DFT results

[DFT-PBE] K5PS4Cl2 [Amm2]: Voigt–Reuss–Hill shear modulus = 6.40 GPa, isotropic Young's modulus in the Voigt–Reuss–Hill (VRH) scheme = 16.47 GPa, Hill-averaged Poisson ratio = 0.287, isotropic aggregate VP = 3.418 km/s, polycrystalline transverse sound velocity = 1.869 km/s
[DFT-PBE] AsBr3CuRb4 [P-6m2]: atomic volume = 43.7 Å³ per atom
[DFT-r2SCAN] sodium molybdate [Fd-3m], (001) in-plane biaxial strain of -1%: mass density = 3.721 g/cm^3, nearest-neighbor distance averaged over all atoms = 1.938 angstrom, shortest Mo nearest-neighbour distance = 1.772 angstrom, d_max from Mo to its first coordination shell = 1.772 angstrom, out-of-plane strain normal to (001) = 0.625 %; vs measured: unstrained Na2MoO4 (cubic, H1_1 type, Fd-3m): density = 3.6 g/cm³
[DFT-PBEsol] spinel nickel cobalt sulfide, +1.6% strain along [110], no Poisson relaxation: average DOS within approximately ±0.4 eV of the Fermi level = 0.534 states/eV per atom, energy difference ΔE with respect to the unstrained lattice = 2.195 meV/atom, stress along the uniaxial loading direction (positive for tension) = 3.499 GPa